Q: What does HSE06, without spin-orbit coupling give for Dy3GaS6 (No. 36) (remark: 4f levels left out)?
A: The calculated bandgap of the photodiode absorber is 3.01 eV.